Simulation summary

* Pca2_1 HfO2 (100) slab in vacuum (6 cation layers), polar axis along c, 1×2 cell, no passivation, 1 Hf replaced by Nb and 1 O replaced by N per 51 Å² cell, dopants in the first cation layer: PBEsol on r2SCAN+rVV10 geometries (remark: the same calculation in r2SCAN+rVV10 missed its lab check; the doped film is only metastable; the doped film is only metastable with the dopants in the middle) E_seg relative to the middle of the film (negative means favorable) -0.814 eV per Nb
* free-standing (001) slab of monoclinic (P21/c) ZrO2 with 6 cation layers, 2×1 cell, bare faces, 1 niobium in place of zirconium and 1 nitrogen in place of oxygen per 54 Å² cell, dopants in the second cation layer: LDA on r2SCAN+rVV10 geometries (remark: the same calculation in r2SCAN+rVV10 missed its lab check) E_seg relative to the middle of the film (negative means favorable) -0.032 eV per Nb